Computed values

Calculations on Si: silicon with 3 Si removed, in charge state −1, structure 8b6628 with PBEsol yield an energy difference ΔE with respect to the starting configuration of 0.00 eV.